Calculated properties

An O atom (bonded to 3 In and 1 Zn; 3.62 Å from the defect) at interstitial H (charge +1; as a hydroxyl; nearest metals Zn at 2.4 Å, In at 2.6 Å, In at 2.7 Å, In at 2.8 Å and In at 3.4 Å) in a-In–Ga–Zn–O with cation ratio In:Ga:Zn = 3:1:1 was studied in HSE06 on r²SCAN geometries (remark: such values missed their lab check; a learned potential made the glass), where its C_Q(¹⁷O) equals -2.11 MHz.
Within HISS, an As dangling bond (backed by two Ga and one As) with added F near the interface of Al2O3 on As-terminated GaAs(001) (in GaAs, 1.2 Å from the lower As-terminated GaAs(001)/Al$_{2}$O$_{3}$ interface (no. 2)) (remark: one site in one model; the site was built around H, so may be tight; a lower structure may be missing; the passivant doesn't stay bonded at the defect; the defect moves or rebonds away from this site; its depth differs with its charge; not checked against measurements) is found to have an energy gain on capture of a neutral F atom from vacuum (Fermi level at the centre of the GaAs gap, positive if exothermic) of 4.33 eV and a F binding energy E$_{b}$ (free-atom reference, positive if bound, E$_{F}$ at the GaAs CBM) of 5.14 eV.